First-principles data

MACE-MPA-0 (machine-learned potential) predicts that Zr substituting for Hf in Hf2AsP [R-3m] (1 in 32) has a substitution energy of -0.29 eV.

HSEsol gives Li substituting for Ir in IrAl3 [P63/mmc] (5.56% Li) an electronic density of states near the Fermi level (within about 0.4 eV) of 0.168 states/eV per atom.

DFT-r2SCAN predicts that BaAuZnGa₂ [I4̄m2] has a mean atomic volume of 22.5 Å^3/atom.

DFT-PBEsol predicts that Sn_Mn in Ca₃MnNiO₆ [R3̄c] (1 out of 4) (remark: not the ground state) has a total magnetic moment per cell of 17 μ_B and a largest on-site spin moment of 2.418 μ_B.

DFT-PBEsol predicts that Rh_Pd in Ca₂PdH₄ [I4/mmm] (1 out of 5) (remark: doubtful: the moment doesn't fit the electron count, so bands are partly filled on this k-mesh) has a total magnetic moment per cell of 0.782 μ_B and a largest on-site spin moment of 0.312 μ_B.

rMS-RPBEl gives PdSe(112̄0) surface [R3m] (thickness t = 15.9 Å) a work function Φ of 4.95 eV.

BEEF-vdW gives neutral Arᵢ in MgNi₂IrO₆ [R3] (40 atoms per supercell) (remark: doubtful) a total magnetic moment per cell of 6 μ_B and a largest on-site spin moment of 1.010 μ_B.

DFT-HSE06 gives a (110) film of CaPdBi (about 7 Å thick) (remark: doubtful) an electronic density of states near the Fermi level (within about 0.2 eV) of 0.609 states/eV per atom.